Simulation summary

hydrogen-terminated 4H-SiC(0001̄) surface, neutral O atom on C's site, 0.98 nm² cell | RPBE//r2SCAN+rVV10 (remark: r2SCAN+rVV10 missed its lab check; a state is metallic, and so sensitive to the k-mesh; includes a rearrangement of the surface) | segregation energy from the fifth atomic layer to the top atomic layer, with that site's H gone to the gas as ½ H2 (negative if favourable) -1.58 eV